We ran HSE06 on magnesium cadmium zinc selenide (Mg2CdZnSe4) (I-42m) and found that its calculated minimum direct energy gap is 2.643 eV and its mh* (harmonic average over directions) is 0.399 m0.
When platinum sulfide (PtS2) (Pbca) is calculated with sX-LDA, the calculated minimum direct energy gap is 2.126 eV.
When the (110) surface of LiZrRhSn (F-43m) (9.0 Å film) is calculated with HISS+SOC, the calculated minimum direct energy gap is 0.319 eV.
When the (0 0 1) face of magnesium copper phosphide (MgCuP) (P4/nmm) (18.3 Å film) is calculated with sX-LDA, the calculated minimum direct energy gap is 0.671 eV.
We ran sX-LDA on a (010) film of Sr2Zn3O5 (about 8 Å thick (on the ordered crystal's own axes), with Mg for the outermost Zn) and found that its calculated minimum direct energy gap is 3.300 eV.
When PbSnSTe (Cm) is calculated with HISS, the calculated minimum direct energy gap is 0.921 eV and the mh* (harmonic average over directions) is 0.187 m0.
We ran HISS on the (11-20) face of strontium calcium silver arsenide (SrCaAg2As2) (P-3m1) (4.5 Å film) and found that its calculated minimum direct energy gap is 1.009 eV.
When the (0 1 0) face of francium rubidium bromide (Fr4RbBr5) (Immm) (3.6 Å film) is calculated with sX-LDA, the calculated minimum direct energy gap is 4.588 eV.
When a freestanding sheet of Pt3TeS2Se3 (Cm) (1 layer) is calculated with HSE06+D3(BJ), the calculated minimum direct energy gap is 1.921 eV.
We ran GGA-PBEsol on a SnGe4S2Se3(11-20) slab (R3m) (7.8 Å film) (remark: doubtful: the cells may differ in a second way, such as a distortion that only some of them made, so their differences needn't come from the stated change) and found that its calculated minimum direct energy gap is 0.845 eV.
When the (0 0 1) face of gallium antimonide (GaSb) (P4_2/mnm) (4.3 Å film) is calculated with HSE06, the calculated minimum direct energy gap is 2.006 eV. In the lab, bulk GaSb (zincblende, F-43m) shows a band gap of 0.67 eV (300 K).
We ran rVV10 on a freestanding sheet of CoSeBr (C2/m) (4 layers) and found that its calculated minimum direct energy gap is 0.513 eV.
When the (1 1 0) face of sodium gold carbide (NaAuC2) (P4/mmm) (10.5 Å film) is calculated with HSE06, the calculated minimum direct energy gap is 2.507 eV.
We ran HSE06 on a BaGeO3(1 0 0) slab (P2_12_12_1) (6.8 Å film) and found that its calculated minimum direct energy gap is 5.152 eV.
When Ga4GeSb2Te (I-42m) is calculated with HSE06, the calculated minimum direct energy gap is 0.774 eV.
We ran r2SCAN+SOC on the (0 1 0) face of scandium telluride (Sc2Te3) (C2/m) (18.2 Å film) and found that its calculated minimum direct energy gap is 0.372 eV.
We ran HSE06 on an AlBP2(1 0 0) slab (Pmn2_1) (8.6 Å film) and found that its calculated minimum direct energy gap is 2.433 eV.
We ran HSE06 on a Si7C(1 0 0) slab (I-42m) (12.9 Å film) and found that its calculated minimum direct energy gap is 0.411 eV.
When barium titanium fluoride (BaTiF6) (R-3m) is calculated with GGA-PBEsol, the calculated minimum direct energy gap is 4.676 eV.
We ran GGA-PBEsol on the (1 1 0) face of calcium bismuth fluoride (Ca2BiF) (P2_1/c) (10.6 Å film) and found that its calculated minimum direct energy gap is 0.897 eV.
When the (101) surface of BeAg2I4 (I-42m) (11.2 Å film) is calculated with LDA, the calculated minimum direct energy gap is 2.549 eV.
We ran HSE12 on a (001) film of Ba4PbAt4 (about 11 Å thick (on the ordered crystal's own axes)) and found that its calculated minimum direct energy gap is 0.966 eV.
We ran r²SCAN on the (0 0 1) face of strontium lead fluoride (SrPb2F6) (Immm) (12.4 Å film) and found that its calculated minimum direct energy gap is 5.215 eV.
We ran HSE06 on the (0 0 1) face of cadmium zirconium fluoride (CdZrF6) (Fm-3m) (16.9 Å film) and found that its calculated minimum direct energy gap is 7.800 eV.
We ran HSE12 on the (1 1 0) face of cadmium zinc telluride (CdZnTe2) (Pmc2_1) (7.7 Å film) and found that its calculated minimum direct energy gap is 2.626 eV.
When the (11-20) surface of CdInSbS (R3m) (6.6 Å film) is calculated with HSE06, the calculated minimum direct energy gap is 1.805 eV.
When a Na2CN2(0 1 0) slab (C2/m) (9.9 Å film) is calculated with N12, the calculated minimum direct energy gap is 2.663 eV.
We ran HSE06 on the (11-20) surface of InAl2BAs4 (R3m) (5.9 Å film) and found that its calculated minimum direct energy gap is 0.582 eV.
When an InGa3N3As(0 1 0) slab (Cm) (8.7 Å film) is calculated with r2SCAN+D4, the calculated minimum direct energy gap is 0.536 eV.
When the (110) surface of KTlCl2 (Fm-3m) (8.0 Å film) is calculated with HSE06, the calculated minimum direct energy gap is 4.348 eV.
We ran PBEsol+D3 on a Cs2GeBr6(1 1 0) slab (Fm-3m) (7.5 Å film) and found that its calculated minimum direct energy gap is 1.376 eV.
When the (100) surface of Sr2Zn3As2O2 (I4/mmm) (8.1 Å film) is calculated with vdW-DF-C09, the calculated minimum direct energy gap is 0.526 eV.